DFT results

When TiBa3S5 (I4/mcm) is calculated with r2SCAN+rVV10, the Ba 5p electron count per atom (filled states) is 6.0, the occupied Ba 5p band centre relative to the VBM is -12.37 eV, the Ti 3d electron count per atom (filled states) is 2.7, the S 3p electron count per atom (filled states) is 5.1 and the occupied S 3p band centre relative to the VBM is -2.08 eV.
When CuHfGeAs (P4/nmm) is calculated with r2SCAN, the real permittivity ε′ at 633 nm is 8.3 and the absorptive part ε_2 of the complex permittivity for 633 nm light is 17.
When Cu2Se3 (Fdd2) is calculated with r2SCAN, the E_form is -0.1 eV/atom.
We ran r2SCAN on GaAuCuTi (F-43m) and found that its wavelength at the reflectance minimum is 430 nm and its reflectance at the dip is 38 %.